We ran optB88-vdW on Mo2S8VW [#187] and found that its average DOS within approximately ±0.4 eV of the Fermi level is 0.163 states/eV per atom, its spin polarisation in the vicinity of the Fermi level is -18.70 % and its largest on-site spin moment is 0.705 μB.

When Au2S6TeV3 [#189] (with the lattice vectors of Ag2V3S6Te) is calculated with vdW-DF-cx (remark: doubtful: the average over energy may be far from the value at the Fermi level itself, and can even change the other way), the average DOS within approximately ±0.4 eV of the Fermi level is 0.449 states/eV per atom.

When HfTa [#141] is calculated with revPBE, the average DOS within approximately ±0.4 eV of the Fermi level is 1.569 states/eV per atom.

We ran PBE+D3(BJ) on AlB3Ga2P6 [#156] and found that its average DOS within approximately ±0.4 eV of the Fermi level is 0.267 states/eV per atom.

When HfZr3N4 [P-3m1] (P-3m1 order with 12% unlike pairs) is calculated with PW91, the average DOS within approximately ±0.4 eV of the Fermi level is 0.275 states/eV per atom.

When CSi3 [#156] (at 1.5 GPa) is calculated with PBEsol, the average DOS within approximately ±0.4 eV of the Fermi level is 0.251 states/eV per atom.

When C3Ge3Si4Zr2 [#156] is calculated with PBE, the average DOS within approximately ±0.4 eV of the Fermi level is 0.139 states/eV per atom.

We ran PBE on Cu4In7Sn [#215] (with the lattice vectors of Au4In7Sn) and found that its average DOS within approximately ±0.4 eV of the Fermi level is 0.419 states/eV per atom.

We ran r2SCAN+rVV10 on Hf5ZrN6 [P2/m] (+1% uniaxial strain along [010]) and found that its average DOS within approximately ±0.4 eV of the Fermi level is 0.294 states/eV per atom.

We ran GFN1-xTB (tight binding) on NbMoS2Se2 [Pm] and found that its average DOS within approximately ±0.4 eV of the Fermi level is 0.568 states/eV per atom.

When HfZr3Cr2N6 [P-3m1] is calculated with PBE, the average DOS within approximately ±0.4 eV of the Fermi level is 0.356 states/eV per atom, the spin polarisation in the vicinity of the Fermi level is 23.83 % and the largest on-site spin moment is 2.425 μB.

When dicobalt silicide [#62] (NSP calculation) is calculated with RPBE, the average DOS within approximately ±0.4 eV of the Fermi level is 1.026 states/eV per atom.